Computed values

When Pb<sub>2</sub>Bi<sub>2</sub>Se<sub>5</sub> (space group P-3m1) is calculated with rev-vdW-DF2, the net magnetization is 0.0 μB per atom. We ran r2SCAN+rVV10 on Cs2PSe5 (space group P-1) and found that its net magnetization is 0.0 μB per atom. We ran r2SCAN meta-GGA on CaLaSn2 (space group Amm2) and found that its net magnetization is 0.0 μB per atom. We ran HSE06 hybrid DFT on BeTe (space group F-43m) and found that its net magnetization is 0.0 μB per atom. We ran r2SCAN meta-GGA on LiRuO<sub>2</sub> (space group Pnnm) and found that its net magnetization is 0.0 μB per atom. We ran r2SCAN meta-GGA on α-yttrium pyrosilicate and found that its net magnetization is 0.0 μB per atom. We ran r2SCAN+rVV10 on rubidium trisulfide (space group Cmc2<sub>1</sub>) and found that its net magnetization is 0.0 μB per atom. When GeSb<sub>4</sub>Se<sub>7</sub> (space group P-3m1) is calculated with r2SCAN+rVV10, the net magnetization is 0.0 μB per atom. We ran r2SCAN+U on Ba2Sr6MnTi7O24 (space group Cmm2) and found that its net magnetization is 0.0 μB per atom. We ran r2SCAN meta-GGA on La<sub>5</sub>IrS<sub>4</sub> (space group I4/m) and found that its net magnetization is 0.0 μB per atom. When In<sub>2</sub>SbP (space group R3m) is calculated with r2SCAN meta-GGA, the net magnetization is 0.0 μB per atom. When Ti<sub>4</sub>AlN<sub>2</sub> (space group Cmcm) is calculated with r2SCAN meta-GGA, the net magnetization is 0.0 μB per atom. We ran r2SCAN+U on YCrTeO<sub>6</sub> (space group P-31c) and found that its net magnetization is 0.0 μB per atom. We ran r2SCAN+rVV10 on Mn<sub>2</sub>Pd<sub>6</sub>Cu (space group P4<sub>2</sub>/mnm) and found that its net magnetization is 0.0 μB per atom. When CaV3O7 (space group Pnma) is calculated with r2SCAN+U (remark: the magnetic order is undecided), the net magnetization is 0.0 μB per atom. When Sc2OI3 (space group C2/m) is calculated with r2SCAN+rVV10, the net magnetization is 0.0 μB per atom. When CsZnBi (space group P4/nmm) is calculated with r2SCAN+rVV10, the net magnetization is 0.0 μB per atom. We ran r2SCAN+U on NaMnAsO4 (space group Pnma) and found that its net magnetization is 0.0 μB per atom. We ran r2SCAN meta-GGA on Hf2SnP (space group P63/mmc) and found that its net magnetization is 0.0 μB per atom. When Ba<sub>2</sub>CuSn<sub>3</sub> (space group Fmmm) is calculated with r2SCAN+rVV10, the net magnetization is 0.0 μB per atom. When aluminum diboride (space group P6/mmm) is calculated with DFT (PBEsol), the net magnetization is 0.0 μB per atom. When Cu<sub>2</sub>SeCl (space group I-42d) is calculated with HSE06 hybrid DFT, the net magnetization is 0.2 μB per atom. We ran r2SCAN meta-GGA on Na<sub>2</sub>Li<sub>2</sub>B<sub>2</sub>O<sub>5</sub> (space group Cmcm) and found that its net magnetization is 0.0 μB per atom. We ran r2SCAN+rVV10 on BaSn<sub>3</sub>S<sub>4</sub> (space group P2<sub>1</sub>/c) and found that its net magnetization is 0.0 μB per atom.